With HSE06, we obtain for CsGeI₆K (space group I4̄) a computed least direct gap of 0.78 eV.
Calculations on gallium orthotantalate (GaTaO₄) (space group Cmmm) with PBEsol yield a density of 7.98 g/cm³.
With HSE06, we obtain for GeO₆PbTe (space group P312) a net moment of 0.00 μB per atom.
Calculations on CuOSeY (space group P4/nmm) with PBE yield an energy of formation of -1.96 eV per atom.
With r2SCAN, we obtain for C₂KN₂Rh (space group Amm2) a volume of 16.7 Å³ per atom.
With r2SCAN+DMFT on the frontier bands at 600 K, paramagnetic, we obtain for BiCrO₄ (space group I4₁/a) (bands: r2scan, kelvin: 600) a paramagnet's lasting local moment along one axis by DMFT on the frontier bands of 1 μB.
Calculations on AgBa₂FeO₄ (space group P4/mmm) with r2SCAN yield a volume of 16.7 Å³ per atom.
Calculations on BeBrF (space group P21/c) with r2SCAN+rVV10 yield a computed excess of a free layer's least direct gap over its band gap of 0.00 eV, a depth of a free layer's highest filled level below the vacuum's of 7.82 eV, a step in the vacuum level across a free layer of 0.00 eV, a computed excess of a free layer's band gap over the crystal's of 0.54 eV and a net moment of a free layer of 0 μB per nm².